At the DFT (r2SCAN) level, Al3BMo2Zr3 (space group P-62m) shows a formation energy of -0.23 eV/atom. According to r2SCAN+rVV10, ISSm (space group Pmmn) has a formation energy of -2.06 eV/atom.